Computed values

Formula & Space group & Case & Theory & Remark & Result \\
\hline
GaRhF6 & R-3 & holes in the valence band & HSE06+SOC & The holes are so heavy that they may hop rather than move in bands, which the calculation assumes & absolute Seebeck coefficient S(T = 900 K) at doping level N = 1e+18 cm⁻³ 882 μV K⁻¹; absolute Seebeck coefficient S(T = 900 K) at doping level N = 1e+19 cm⁻³ 684 μV K⁻¹; absolute Seebeck coefficient S(T = 900 K) at doping level N = 1e+20 cm⁻³ 485 μV K⁻¹; absolute Seebeck coefficient S(T = 900 K) at doping level N = 1e+21 cm⁻³ 285 μV K⁻¹ \\
CsCu2Br3 & Cmcm & electrons as charge carriers & r²SCAN+SOC & - & absolute Seebeck coefficient S(T = 900 K) at doping level N = 1e+18 cm⁻³ -505 μV K⁻¹; absolute Seebeck coefficient S(T = 900 K) at doping level N = 1e+19 cm⁻³ -309 μV K⁻¹; absolute Seebeck coefficient S(T = 900 K) at doping level N = 1e+20 cm⁻³ -134 μV K⁻¹ \\
C14H18CdO12S2 & P-1 & electrons as charge carriers & r²SCAN+SOC & - & absolute Seebeck coefficient S(T = 900 K) at doping level N = 1e+18 cm⁻³ -719 μV K⁻¹; absolute Seebeck coefficient S(T = 900 K) at doping level N = 1e+19 cm⁻³ -521 μV K⁻¹; absolute Seebeck coefficient S(T = 900 K) at doping level N = 1e+20 cm⁻³ -322 μV K⁻¹; absolute Seebeck coefficient S(T = 900 K) at doping level N = 1e+21 cm⁻³ -114 μV K⁻¹ \\
LiPF6 & R-3 & electrons as charge carriers & r²SCAN+SOC & - & absolute Seebeck coefficient S(T = 900 K) at doping level N = 1e+18 cm⁻³ -604 μV K⁻¹; absolute Seebeck coefficient S(T = 900 K) at doping level N = 1e+19 cm⁻³ -406 μV K⁻¹; absolute Seebeck coefficient S(T = 900 K) at doping level N = 1e+20 cm⁻³ -216 μV K⁻¹; absolute Seebeck coefficient S(T = 900 K) at doping level N = 1e+21 cm⁻³ -71 μV K⁻¹ \\
HgCdO2 & R-3m & holes in the valence band & HSE06+SOC & - & absolute Seebeck coefficient S(T = 900 K) at doping level N = 1e+18 cm⁻³ 838 μV K⁻¹; absolute Seebeck coefficient S(T = 900 K) at doping level N = 1e+19 cm⁻³ 640 μV K⁻¹; absolute Seebeck coefficient S(T = 900 K) at doping level N = 1e+20 cm⁻³ 441 μV K⁻¹; absolute Seebeck coefficient S(T = 900 K) at doping level N = 1e+21 cm⁻³ 244 μV K⁻¹ \\
Sr6GaN5 & P6_3/mcm & electrons as charge carriers & HSE06+SOC & - & absolute Seebeck coefficient S(T = 900 K) at doping level N = 1e+18 cm⁻³ -502 μV K⁻¹; absolute Seebeck coefficient S(T = 900 K) at doping level N = 1e+19 cm⁻³ -309 μV K⁻¹; absolute Seebeck coefficient S(T = 900 K) at doping level N = 1e+20 cm⁻³ -135 μV K⁻¹ \\
cubic CdO2 & - & holes in the valence band & r²SCAN+SOC & - & absolute Seebeck coefficient S(T = 900 K) at doping level N = 1e+18 cm⁻³ 804 μV K⁻¹; absolute Seebeck coefficient S(T = 900 K) at doping level N = 1e+19 cm⁻³ 606 μV K⁻¹; absolute Seebeck coefficient S(T = 900 K) at doping level N = 1e+20 cm⁻³ 409 μV K⁻¹; absolute Seebeck coefficient S(T = 900 K) at doping level N = 1e+21 cm⁻³ 225 μV K⁻¹ \\
Rb2CaH4 & I4/mmm & electrons & r²SCAN+SOC & - & absolute Seebeck coefficient S(T = 900 K) at doping level N = 1e+18 cm⁻³ -719 μV K⁻¹; absolute Seebeck coefficient S(T = 900 K) at doping level N = 1e+19 cm⁻³ -520 μV K⁻¹; absolute Seebeck coefficient S(T = 900 K) at doping level N = 1e+20 cm⁻³ -323 μV K⁻¹; absolute Seebeck coefficient S(T = 900 K) at doping level N = 1e+21 cm⁻³ -137 μV K⁻¹ \\
Lu2Ge2O7 & C2/m & electrons as charge carriers & HSE06+SOC & - & absolute Seebeck coefficient S(T = 900 K) at doping level N = 1e+18 cm⁻³ -523 μV K⁻¹; absolute Seebeck coefficient S(T = 900 K) at doping level N = 1e+19 cm⁻³ -326 μV K⁻¹; absolute Seebeck coefficient S(T = 900 K) at doping level N = 1e+20 cm⁻³ -147 μV K⁻¹ \\
Ba2WO3F4 & Cc & electrons as charge carriers & HSE06+SOC & - & absolute Seebeck coefficient S(T = 900 K) at doping level N = 1e+18 cm⁻³ -770 μV K⁻¹; absolute Seebeck coefficient S(T = 900 K) at doping level N = 1e+19 cm⁻³ -572 μV K⁻¹; absolute Seebeck coefficient S(T = 900 K) at doping level N = 1e+20 cm⁻³ -373 μV K⁻¹; absolute Seebeck coefficient S(T = 900 K) at doping level N = 1e+21 cm⁻³ -169 μV K⁻¹ \\
2H-LiNbS2 & - & holes in the valence band & r²SCAN+SOC & The undoped crystal's own electrons and holes change the coefficient by 10 μV/K or more up to 10¹⁸ per cm³ at 900 K, and the second set's often at heavier doping and lower temperature too. Those values hang on the gap, and on giving electrons and holes the same relaxation time. r2SCAN usually makes a gap too narrow. HSE06 gives these bands a gap of 1.13 eV & absolute Seebeck coefficient S(T = 900 K) at doping level N = 1e+18 cm⁻³ 258 μV K⁻¹; absolute Seebeck coefficient S(T = 900 K) at doping level N = 1e+19 cm⁻³ 366 μV K⁻¹; absolute Seebeck coefficient S(T = 900 K) at doping level N = 1e+20 cm⁻³ 192 μV K⁻¹; absolute Seebeck coefficient S(T = 900 K) at doping level N = 1e+21 cm⁻³ 92 μV K⁻¹ \\
cubic SrSnO3 & Pm-3m & electrons & HSE06+SOC & - & absolute Seebeck coefficient S(T = 900 K) at doping level N = 1e+18 cm⁻³ -448 μV K⁻¹; absolute Seebeck coefficient S(T = 900 K) at doping level N = 1e+19 cm⁻³ -255 μV K⁻¹; absolute Seebeck coefficient S(T = 900 K) at doping level N = 1e+20 cm⁻³ -95 μV K⁻¹ \\
GaSe2 & P1 & holes & HSE06+SOC & - & absolute Seebeck coefficient S(T = 900 K) at doping level N = 1e+18 cm⁻³ 717 μV K⁻¹; absolute Seebeck coefficient S(T = 900 K) at doping level N = 1e+19 cm⁻³ 520 μV K⁻¹; absolute Seebeck coefficient S(T = 900 K) at doping level N = 1e+20 cm⁻³ 323 μV K⁻¹; absolute Seebeck coefficient S(T = 900 K) at doping level N = 1e+21 cm⁻³ 138 μV K⁻¹ \\
C4H6AgN3O3S & P-1 & electrons as charge carriers & HSE06+SOC & - & absolute Seebeck coefficient S(T = 900 K) at doping level N = 1e+18 cm⁻³ -697 μV K⁻¹; absolute Seebeck coefficient S(T = 900 K) at doping level N = 1e+19 cm⁻³ -498 μV K⁻¹; absolute Seebeck coefficient S(T = 900 K) at doping level N = 1e+20 cm⁻³ -300 μV K⁻¹; absolute Seebeck coefficient S(T = 900 K) at doping level N = 1e+21 cm⁻³ -101 μV K⁻¹ \\
IrP3O9 & P-1 & holes in the valence band & r²SCAN+SOC & The holes are so heavy that they may hop rather than move in bands, which the calculation assumes & absolute Seebeck coefficient S(T = 900 K) at doping level N = 1e+18 cm⁻³ 784 μV K⁻¹; absolute Seebeck coefficient S(T = 900 K) at doping level N = 1e+19 cm⁻³ 585 μV K⁻¹; absolute Seebeck coefficient S(T = 900 K) at doping level N = 1e+20 cm⁻³ 386 μV K⁻¹; absolute Seebeck coefficient S(T = 900 K) at doping level N = 1e+21 cm⁻³ 182 μV K⁻¹ \\
SrBiO3 & C2/m & electrons as charge carriers & r²SCAN+SOC & The undoped crystal's own electrons and holes change the coefficient by 10 μV/K or more up to 10¹⁸ per cm³ at 600 K and up to 10¹⁹ at 900 K, and the second set's often at heavier doping and lower temperature too. Those values hang on the gap, and on giving electrons and holes the same relaxation time. r2SCAN usually makes a gap too narrow. HSE06 gives these bands a gap of 0.97 eV & absolute Seebeck coefficient S(T = 900 K) at doping level N = 1e+18 cm⁻³ -163 μV K⁻¹; absolute Seebeck coefficient S(T = 900 K) at doping level N = 1e+19 cm⁻³ -295 μV K⁻¹; absolute Seebeck coefficient S(T = 900 K) at doping level N = 1e+20 cm⁻³ -195 μV K⁻¹; absolute Seebeck coefficient S(T = 900 K) at doping level N = 1e+21 cm⁻³ -86 μV K⁻¹ \\
In3SiF7 & Cm & holes & HSE06+SOC & - & absolute Seebeck coefficient S(T = 900 K) at doping level N = 1e+18 cm⁻³ 732 μV K⁻¹; absolute Seebeck coefficient S(T = 900 K) at doping level N = 1e+19 cm⁻³ 533 μV K⁻¹; absolute Seebeck coefficient S(T = 900 K) at doping level N = 1e+20 cm⁻³ 335 μV K⁻¹; absolute Seebeck coefficient S(T = 900 K) at doping level N = 1e+21 cm⁻³ 138 μV K⁻¹ \\
PtSnS & Pca21 & electrons & HSE06+SOC & - & absolute Seebeck coefficient S(T = 900 K) at doping level N = 1e+18 cm⁻³ -594 μV K⁻¹; absolute Seebeck coefficient S(T = 900 K) at doping level N = 1e+19 cm⁻³ -431 μV K⁻¹; absolute Seebeck coefficient S(T = 900 K) at doping level N = 1e+20 cm⁻³ -248 μV K⁻¹; absolute Seebeck coefficient S(T = 900 K) at doping level N = 1e+21 cm⁻³ -113 μV K⁻¹ \\
AgTaS3 & Cmcm & electrons & HSE06+SOC & - & absolute Seebeck coefficient S(T = 900 K) at doping level N = 1e+18 cm⁻³ 2 μV K⁻¹; absolute Seebeck coefficient S(T = 900 K) at doping level N = 1e+19 cm⁻³ -240 μV K⁻¹; absolute Seebeck coefficient S(T = 900 K) at doping level N = 1e+20 cm⁻³ -181 μV K⁻¹; absolute Seebeck coefficient S(T = 900 K) at doping level N = 1e+21 cm⁻³ -76 μV K⁻¹ \\
Hf7ZrO16 & P1 & electrons as charge carriers & HSE06+SOC & - & absolute Seebeck coefficient S(T = 900 K) at doping level N = 1e+18 cm⁻³ -793 μV K⁻¹; absolute Seebeck coefficient S(T = 900 K) at doping level N = 1e+19 cm⁻³ -595 μV K⁻¹; absolute Seebeck coefficient S(T = 900 K) at doping level N = 1e+20 cm⁻³ -396 μV K⁻¹; absolute Seebeck coefficient S(T = 900 K) at doping level N = 1e+21 cm⁻³ -201 μV K⁻¹ \\
YPSe3S & P-1 & holes & HSE06+SOC & - & absolute Seebeck coefficient S(T = 900 K) at doping level N = 1e+18 cm⁻³ 740 μV K⁻¹; absolute Seebeck coefficient S(T = 900 K) at doping level N = 1e+19 cm⁻³ 541 μV K⁻¹; absolute Seebeck coefficient S(T = 900 K) at doping level N = 1e+20 cm⁻³ 345 μV K⁻¹; absolute Seebeck coefficient S(T = 900 K) at doping level N = 1e+21 cm⁻³ 163 μV K⁻¹ \\
Ruddlesden–Popper K2La2Ti3O10 & - & electrons as charge carriers & r²SCAN+SOC & - & absolute Seebeck coefficient S(T = 900 K) at doping level N = 1e+18 cm⁻³ -571 μV K⁻¹; absolute Seebeck coefficient S(T = 900 K) at doping level N = 1e+19 cm⁻³ -373 μV K⁻¹; absolute Seebeck coefficient S(T = 900 K) at doping level N = 1e+20 cm⁻³ -180 μV K⁻¹; absolute Seebeck coefficient S(T = 900 K) at doping level N = 1e+21 cm⁻³ -74 μV K⁻¹ \\
CaAu2F12 & P-4m2 & electrons as charge carriers & HSE06+SOC & - & absolute Seebeck coefficient S(T = 900 K) at doping level N = 1e+18 cm⁻³ -761 μV K⁻¹; absolute Seebeck coefficient S(T = 900 K) at doping level N = 1e+19 cm⁻³ -562 μV K⁻¹; absolute Seebeck coefficient S(T = 900 K) at doping level N = 1e+20 cm⁻³ -366 μV K⁻¹; absolute Seebeck coefficient S(T = 900 K) at doping level N = 1e+21 cm⁻³ -179 μV K⁻¹ \\
SrGe2 & P-3m1 & electrons & r²SCAN+SOC & The undoped crystal's own electrons and holes change the coefficient by 10 μV/K or more up to 10²¹ per cm³ at 300 K, up to 10²¹ at 600 K and up to 10²¹ at 900 K, and the second set's often at heavier doping and lower temperature too. Those values hang on the overlap, and on giving electrons and holes the same relaxation time. r2SCAN can close a real gap. HSE06 gives these bands no gap & absolute Seebeck coefficient S(T = 900 K) at doping level N = 1e+18 cm⁻³ -41 μV K⁻¹; absolute Seebeck coefficient S(T = 900 K) at doping level N = 1e+19 cm⁻³ -42 μV K⁻¹; absolute Seebeck coefficient S(T = 900 K) at doping level N = 1e+20 cm⁻³ -51 μV K⁻¹; absolute Seebeck coefficient S(T = 900 K) at doping level N = 1e+21 cm⁻³ -80 μV K⁻¹ \\